First-principles data

With HSE06 ΔSCF on r2SCAN+rVV10 geometries, we obtain for a surface Zn atom (bonded to 3 O, and to C of the adsorbate; 0.2 Å above the adsorbate-free surface's top heavy atom) beside the adsorbed product of the step ZnEt2 → ZnEt* + Et* on bare (101̄0) facet of hexagonal wurtzite ZnO (0.75 nm⁻² coverage) (remark: its lab check passed, but had no case like this; its calibration, in a metal, may not carry over; the product may have lower forms) a core-level Zn 2p3/2 binding energy (from the vacuum level of the adsorbate-free surface, calibrated to one measured line) of 1025.93 eV.